Simulation summary

We ran PBE on orthorhombic SiGe [Imm2] and found that its G_Hill is 55.01 GPa and its modulus of elasticity (Hill average) is 132.5 GPa.

We ran SevenNet-0 (machine-learned potential) on orthorhombic intermetallic FeCoPdNi [Pmmm] and found that its G_Hill is 48.91 GPa, its modulus of elasticity (Hill average) is 131.4 GPa, its Hill-averaged Poisson ratio is 0.343, its longitudinal sound speed in the polycrystalline material is 4.652 km/s, its v_t (polycrystal) is 2.273 km/s and its Debye temperature from elastic wave velocities is 329.6 K.